First-principles data

| Crystal | Symmetry | Theory | Result |
|---|---|---|---|
| orthorhombic Hf4MnCo3 | #47 | r²SCAN | Mn magnetic moment 0.05 μ_B |
| hexagonal Mn2InC | #194 | r²SCAN | average Mn Bader charge 0.82 e; average In Bader charge -0.23 e; average C Bader charge -1.41 e |
| Cu2MnGaSe4 | I-4 | r²SCAN | G 20.1 GPa; modulus of elasticity in tension 54.6 GPa; ν 0.36; D_calc 5.34 g/cm^3; bulk modulus B 65.2 GPa; universal elastic anisotropy (A_U) 0.95 |
| tetragonal InMo4O6 | #127 | r²SCAN+U | mean Bader atomic volume of indium 21.5 Å3; mean Bader atomic volume of molybdenum 12.7 Å3; mean Bader atomic volume of oxygen 12.1 Å3 |
| tetragonal Y2Ni3RuSi4 | #115 | r²SCAN | average Y Bader charge 1.74 e; average Ni Bader charge -0.84 e; average Ru Bader charge -1.22 e; average Si Bader charge 0.07 e |
| trigonal KPaPd2Sb2 | #164 | r²SCAN shifted to the HSE06 gap + SOC | refractive index at 589 nm (E ⊥ c) 3.30; index of refraction for c-polarized light (589 nm) 2.84 |
| BaRhBi2 | Cmcm | r²SCAN+rVV10 | elastic stiffness constant C11 79.9 GPa; elastic stiffness constant C12 40.0 GPa; elastic stiffness constant C13 42.9 GPa; elastic stiffness constant C22 96.2 GPa; elastic stiffness constant C23 52.7 GPa; elastic stiffness constant C33 102 GPa |
| rhombohedral La2Ni3Rh | #166 | r²SCAN | modulus of the nickel nuclear quadrupole coupling e²Qq/h 12.9 MHz; highest pure quadrupole resonance frequency of nickel 7.44 MHz; Rh-site V_zz -12.6 ×10²¹ V/m²; electric field gradient asymmetry η at the rhodium nucleus 0.00 |
| monoclinic YAg2SnCl8 | #10 | r²SCAN+rVV10 | average Ag Bader charge 0.67 e; average Y Bader charge 2.17 e; average Sn Bader charge 1.64 e; average Cl Bader charge -0.64 e |
| Na3CeY2Se6 | C2/m | r²SCAN+rVV10 shifted to the HSE06 gap | static refractive index n(0) 2.15; electronic contribution to the dielectric constant 4.60; n(589 nm) 2.21; long-wavelength Δn 0.096; refractive-index anisotropy at 589 nm 0.112; Abbe number V_d 23 |
| orthorhombic CsSi3O6(OH) | #19 | r²SCAN | mean Bader atomic volume of cesium 38.3 Å3; mean Bader atomic volume of hydrogen 1.2 Å3; mean Bader atomic volume of silicon 2.8 Å3; mean Bader atomic volume of oxygen 18.5 Å3 |
| monoclinic K2Li2CdF6 | #12 | r²SCAN | minimum lithium–fluorine bond distance d_min 1.74 Å; minimum cadmium–fluorine bond distance d_min 2.21 Å; minimum potassium–fluorine bond distance d_min 2.66 Å |